Simulation summary

With LDA (VWN), we obtain for V4W (R-3m) a density of states N(E) averaged over approximately EF ± 0.2 eV of 1.453 states/eV per atom. Calculations on a (001)-oriented NaCl-type ThC surface (thickness t = 5.3 Å) with rMS-RPBEl (remark: doubtful: it includes the strain energy of another functional's geometry) yield an E_surf of 0.71 J/m². With r2SCAN+SOC, we obtain for Ag2AsS3 (Cm) a density of states N(E) averaged over approximately EF ± 0.4 eV of 0.348 states/eV per atom. Calculations on substitutional As on the S site in SnS2 (I41/amd) (substituted fraction x = 1/16) with r2SCAN meta-GGA (remark: doubtful) yield a net μ_spin per cell of 0.334 μB and a largest atomic spin magnetic moment of 0.095 μB.